orthorhombic AlTi₄ in Imma by PBEsol -> density of states within about 0.2 eV of the Fermi energy 1.240 states/eV per atom